{"compound": "W3ZrO8", "space_group": "P1, #1", "method": "HSE06", "remark": "doubtful: it includes the strain energy of another functional's geometry", "alloy formation enthalpy from the P21/c parent compounds ZrO2 and WO2 [meV/atom]": 80.58}
{"compound": "Hg3S2Te", "space_group": "Imm2, #44", "method": "PBEsol", "computed bandgap [eV]": 0.00}
{"compound": "CoSrF6", "space_group": "R-3m, #166", "system": "uniaxial strain ∥ [1-100]: +2.25%, transverse dimensions constant", "method": "PET-OMat-S (machine-learned potential)", "remark": "without LO-TO splitting", "maximum zone-center phonon frequency (no LO-TO splitting) [1/cm]": 575}
{"compound": "AgLiPd2Hf2", "space_group": "Amm2, #38", "method": "BEEF-vdW", "ΔEf [eV/atom]": -0.37}
{"compound": "La2GaCu3O6", "space_group": "C2/m", "method": "vdW-DF-cx", "remark": "doubtful", "mh* (harmonic average over directions) [m_e]": 2.939}
{"compound": "Si4GeSn3", "space_group": "Pmm2", "system": "+1.6% biaxial strain in the (010) plane, other dimensions held", "method": "HSE06", "remark": "without LO-TO splitting", "maximum zone-center phonon frequency (no LO-TO splitting) [1/cm]": 428}
{"compound": "ordered Hf1.5Zr0.5Rh", "space_group": "P4mm, #99", "method": "HSE06", "computed bandgap [eV]": 0.00}
{"compound": "WNa3O3F3", "space_group": "R3, #146", "method": "LDA", "mean high-frequency relative permittivity": 2.511, "n∞ (orientational average)": 1.585, "birefringence (ne − no)": -0.086}